DFT results

crystal & space group & case & method & remark & result \\
\hline
IrRu8 & C2/m & - & DFT (PBEsol) & - & volume 13.4 Å³/atom \\
VPtSe3Te & Pm & sheet, 1 layer & r2SCAN meta-GGA & doubtful & work function 5.27 eV \\
SnGa2Al3La3O14 & #150 & - & r2SCAN meta-GGA & - & mean electron effective mass 0.49 m_e \\
Sn4AgSb5 & #139 & (110) surface plane, 12.0 Å slab & HSE12s & doubtful: it includes the strain energy of another functional's geometry & surface energy 0.24 J/m2 \\